Simulation summary

## HfSeTe, sheet, -1% biaxial strain in its plane
PBEsol results
work function: 4.8 eV

## iron telluride, nanosheet
WC results
work function: 4.4 eV

## HfSnSe2S2, sheet
RPBE results
remark: doubtful
work function: 6.1 eV

## Nb<sub>2</sub>InTlS<sub>4</sub>Se<sub>4</sub>, nanosheet
PW91 results
remark: doubtful
work function: 5.7 eV

## TaS2, sheet
PW91 results
work function: 6.0 eV

## MoTiSe<sub>2</sub>Te<sub>2</sub>, nanosheet
MS2 results
remark: doubtful
work function: 5.0 eV

## carbon, nanosheet
r²SCAN results
work function: 4.3 eV

## TiBr3, sheet, +0.75% biaxial strain in its plane
LDA results
work function: 5.0 eV

## silicon, nanosheet
r²SCAN results
remark: doubtful
work function: 4.7 eV

## CuMgClBr3, 2D slab
BLYP results
remark: doubtful
work function: 6.2 eV

## NbRuTe<sub>4</sub>, nanosheet
PBE results
work function: 4.2 eV

## MoNbSe<sub>4</sub>, nanosheet, +0.8% biaxial strain in its plane
PBE results
work function: 5.5 eV

## ReWS<sub>4</sub>, nanosheet, -1% uniaxial strain along a shortest lattice vector
LDA results
work function: 4.6 eV

## NaGaSSe, sheet
HSEsol results
remark: doubtful: this k-mesh is coarse for a metal
work function: 5.3 eV

## gallium(III) telluride, nanosheet, on the lattice of In2Te3
PBE+D4 results
work function: 5.4 eV

## TaSnSe2S2, sheet
PBEsol results
work function: 5.2 eV

## Re<sub>2</sub>S<sub>3</sub>Se, nanosheet
PBEsol results
remark: doubtful
work function: 4.3 eV

## Ge<sub>2</sub>PbC<sub>3</sub>, nanosheet
r²SCAN results
remark: doubtful
work function: 4.1 eV

## Ga2Se2Te, sheet
LDA results
work function: 5.5 eV

## molybdenum ditelluride, nanosheet, -0.8% biaxial strain in its plane
WC results
work function: 4.5 eV

## MoSSe, nanosheet
LDA results
work function: 5.5 eV

## WMoO6, sheet, +1.6% biaxial strain in its plane
PBEsol results
remark: doubtful
work function: 8.7 eV

## TaSe2, sheet
LDA results
work function: 5.7 eV

## MoTiTe<sub>4</sub>, nanosheet
HSE06 results
remark: doubtful: this k-mesh is coarse for a metal
work function: 4.9 eV

## SnVSe<sub>3</sub>S, nanosheet, +0.8% biaxial strain in its plane
PBE results
work function: 5.5 eV

## YVS6, sheet, +4.8% biaxial strain in its plane
PBEsol results
remark: doubtful
work function: 6.1 eV

## SnHfSe<sub>4</sub>, nanosheet, +2% uniaxial strain along a shortest lattice vector
optB86b-vdW results
work function: 6.1 eV

## NbTaPdS<sub>6</sub>, nanosheet, +2% biaxial strain in its plane
AM05 results
work function: 5.5 eV

## NbHfSe<sub>2</sub>Te<sub>2</sub>, nanosheet
WC results
remark: doubtful
work function: 4.9 eV

## TaHf<sub>2</sub>S<sub>2</sub>Se<sub>4</sub>, nanosheet, -0.75% biaxial strain in its plane
PBEsol results
work function: 5.1 eV

## In<sub>2</sub>Te<sub>2</sub>S, nanosheet
PBEsol results
work function: 5.3 eV

## WSeTe, sheet, +1.5% uniaxial strain along a shortest lattice vector
r²SCAN results
work function: 4.8 eV